DFT results

When interstitial magnesium in zinc blende GaSb is calculated with r²SCAN+rVV10, the QTAIM charge of the Mg atom with the defect in the +2 charge state is 1.63 e. When a top Mg atom (originally bonded to 5 Cl) carrying 1 HCOO (the surface has 1 Cl fewer) on MgCl2(10-14) (1.56 nm² cell) is calculated with r²SCAN+rVV10, the Bader charge of the Mg atom is 1.74 e, the total Bader charge on the ligands is -0.91 e, the outward relaxation of the Mg atom is -0.15 Å, the shortest Mg–surface bond length is 2.37 Å and the number of remaining Mg–surface bonds is 4. When magnesium at the germanium position in rutile GeO2 is calculated with r²SCAN, the QTAIM charge of the Mg atom with the defect in the -2 charge state is 1.76 e. When magnesium at the tin position in cassiterite (SnO2) is calculated with r²SCAN (remark: this charge state isn't settled), the QTAIM charge of the Mg atom with the defect in the +2 charge state is 1.76 e, the QTAIM charge of the Mg atom with the defect in the +1 charge state is 1.76 e, the QTAIM charge of the Mg atom with the defect in the -1 charge state is 1.77 e and the QTAIM charge of the Mg atom with the defect in the -2 charge state is 1.77 e. We ran r²SCAN on magnesium at the dysprosium position in cubic Dy2O3 (Wyckoff 8a site, 6-fold coordinated by O, mean neighbour distance 2.28 Å) and found that its QTAIM charge of the Mg atom with the defect in the +1 charge state is 1.76 e and its QTAIM charge of the Mg atom with the defect in the -1 charge state is 1.77 e. When a top Mg atom (originally bonded to 5 O) carrying 2 HCOO (the surface has 2 H on its O atoms) on clean MgO(100) slab (1.41 nm² supercell) is calculated with r²SCAN+rVV10 (remark: a state may be metastable), the Bader charge of the Mg atom is 1.76 e, the total Bader charge on the ligands is -1.78 e, the outward relaxation of the Mg atom is 1.02 Å, the shortest Mg–surface bond length is 1.97 Å and the number of remaining Mg–surface bonds is 2. When interstitial magnesium in zinc blende CdS in F-43m, No. 216 is calculated with r²SCAN, the QTAIM charge of the Mg atom with the defect in the +2 charge state is 1.68 e.